C16H12Cd3N2O16 in P-1
functional: r2SCAN+rVV10
nitrogen 2p occupation number per atom: 3.6
centroid of the occupied N 2p PDOS (E_VBM = 0): -4.17 eV
hydrogen 1s occupation number per atom: 0.5
centroid of the occupied H 1s PDOS (E_VBM = 0): -6.08 eV
cadmium 4d occupation number per atom: 10
centroid of the occupied Cd 4d PDOS (E_VBM = 0): -5.79 eV